DFT results

Calculations on Sr$_2$SiS$_4$ (No. 4) (temperature: 600, bands: hse06, carriers: holes, doping: 19) with AMSET without the carriers' screening of phonons (r2SCAN's bands fitted to HSE06's, with spin-orbit coupling) yield a mobility of holes at 600 K by AMSET of 1 cm²/(V s), a mobility of holes at 600 K by AMSET along the second-best axis of 0.0 cm²/(V s), a share of polar phonons in the pure crystal's scattering of holes at 600 K of 97 %, a rate at which polar phonons scatter holes in the pure crystal at 600 K of 1050.4 per ps, a mobility with 10¹⁹ holes per cm³ at 600 K by AMSET of 1 cm²/(V s) and a conductivity with 10¹⁹ holes per cm³ at 600 K by AMSET of 2 S/cm.
With r²SCAN, we obtain for Fe$_7$Co$_2$ (No. 164) a ratio of the second-greatest to the greatest of the three principal plasma energies of 1, a share of sunlight that a flat surface absorbs of 38 %, a transmittance of daylight through a film 10 nm thick of 22 %, a plasmonic quality −ε1/ε2 at 633 nm of 0.08, a reflectance at 633 nm of 56 % and a contrast of the reflectance between polarisations at 633 nm of 1 points.
Calculations on Cu$_2$BeGeS$_4$ (No. 121) with derived from AMSET without the carriers' screening of phonons (r2SCAN's bands fitted to HSE06's, with spin-orbit coupling), and from the phonons' Boltzmann equation (r2SCAN) yield a peak figure of merit with holes at 600 K for the lattice scaled from 300 K of 0.219.
With r²SCAN, we obtain for ThCr2Si2-type LaCo$_2$Si$_2$ a bulk modulus of 110 GPa.
With r2SCAN, for the best-conducting or the mean polarisation, we obtain for Sc$_3$Sn$_7$ (No. 65) an energy of the lowest plasmon for the best-conducting or the mean polarisation of 14.16 eV.
With r²SCAN, we obtain for the (02$\bar{2}$1) surface of Ti$_6$Ga$_2$N (No. 164) a surface energy of 2.06 J/m².
Calculations on the (170) surface of Nb$_6$Si$_5$ (No. 72) with r²SCAN yield a surface energy of 2.27 J/m².
With r2SCAN+rVV10, harmonic, we obtain for Ba$_2$Ag$_2$HfSe$_5$ (No. 12) a lowest phonon among the waves that double the cell (negative if imaginary) by r2SCAN of 23 cm⁻¹, a highest phonon at Γ without the LO shift by r2SCAN of 203 cm⁻¹, a lowest optical phonon at Γ (negative if imaginary) by r2SCAN of 22 cm⁻¹, a mean phonon frequency by r2SCAN of 109 cm⁻¹, a zero-point energy by r2SCAN of 20.4 meV per atom and a ratio of the lowest phonon gap's upper edge to its lower by r2SCAN with dispersion forces (1 if there is no gap) of 1.